DFT results

## FeCo3B4 (space group Pm)
DFT (PBEsol) results
formation enthalpy: -0.46 eV/atom

## ZrMoZn4 (space group F-43m), neutral Zr-on-Zn antisite (Zr_{Zn}), 24-atom cell
HSE06 hybrid DFT results
remark: doubtful: the average over energy may be far from the value at the Fermi level itself, and can even change the other way
density of states N(E) averaged over approximately EF ± 0.4 eV: 0.401 states/eV per atom

## Ta6WMo5(001) (space group Immm), 20.3 Å film
r2SCAN meta-GGA results
mean distance to the closest neighbouring atom: 2.759 Å
slab thickness between the outermost nuclei: 18.14 Å
smallest interatomic separation: 2.708 Å

## Ca2SnBiO6 (space group R3), neutral H interstitial (H_{i}), 30-atom cell
HSE06 hybrid DFT results
density of states N(E) averaged over approximately EF ± 0.4 eV: 0.013 states/eV per atom

## Sr2Zn2As3 (space group C2/m)
HSE06 hybrid DFT results
computed widest band gap in the vicinity of the Fermi level: 0.658 eV
computed energy separation between the highest filled and lowest empty states: 0.658 eV

## AuIn3, thin film exposing the (100) face, about 10 Å thick, with Ag for the outermost In
HSE06 hybrid DFT results
computed electronic band gap: 0.00 eV

## MgSc2Al9 (space group P4/mmm), neutral Al-on-Mg antisite (Al_{Mg}), 48-atom cell, from the pure elements
r2SCAN meta-GGA results
E_f: 0.34 eV

## Ce4N2Se3 (space group C2/c)
SevenNet-0 (machine-learned potential) results
volume: 23.5 A^3/atom